First-principles data

1. adsorbate-free wurtzite-structure ZnO(10-10), ordered monolayer of the carboxylic acid C19H38O2 (R-COOH → RCOO* + H*, R = octadecyl, H* on a surface anion), grafting density 3.98 molecules/nm², 2 per simulation cell: rev-vdW-DF2 (remark: this kind of calculation missed its lab check; such tilts were far too large) average angle between the molecular tails and the surface normal 46.5 degrees